At the HSE06 with spin-orbit coupling level, Pd2SiS4 [P4/nmm] shows an excess of the least direct gap over the band gap by HSE06 with spin-orbit coupling of 0.20 eV and a narrowing of HSE06's band gap by spin-orbit coupling of -0.01 eV.
At the HSE06 with spin-orbit coupling level, PbGeI3 [P-3m1] shows an excess of the least direct gap over the band gap by HSE06 with spin-orbit coupling of 0.13 eV, a narrowing of HSE06's band gap by spin-orbit coupling of -0.31 eV and a band gap by HSE06 without spin-orbit coupling of 0.00 eV.
According to HSE06 with spin-orbit coupling, BiPa2S6 [P-3] has an excess of the least direct gap over the band gap by HSE06 with spin-orbit coupling of 0.05 eV and a narrowing of HSE06's band gap by spin-orbit coupling of -0.15 eV.
At the HSE06 with spin-orbit coupling level, KZnP [P6_3/mmc] shows an excess of the least direct gap over the band gap by HSE06 with spin-orbit coupling of 0.00 eV and a narrowing of HSE06's band gap by spin-orbit coupling of 0.02 eV.
According to HSE06 with spin-orbit coupling, K3Ag3As2 [R-3m] has an excess of the least direct gap over the band gap by HSE06 with spin-orbit coupling of 0.00 eV and a narrowing of HSE06's band gap by spin-orbit coupling of 0.07 eV.
According to HSE06 with spin-orbit coupling, AuSe [C2/m] has an excess of the least direct gap over the band gap by HSE06 with spin-orbit coupling of 1.20 eV and a narrowing of HSE06's band gap by spin-orbit coupling of 0.03 eV.
At the HSE06 with spin-orbit coupling level, Si2BAs [P-42c] shows an excess of the least direct gap over the band gap by HSE06 with spin-orbit coupling of 0.00 eV and a narrowing of HSE06's band gap by spin-orbit coupling of 0.05 eV.
At the HSE06 with spin-orbit coupling level, GeSeS2 [R-3] shows an excess of the least direct gap over the band gap by HSE06 with spin-orbit coupling of 0.04 eV and a narrowing of HSE06's band gap by spin-orbit coupling of 0.08 eV.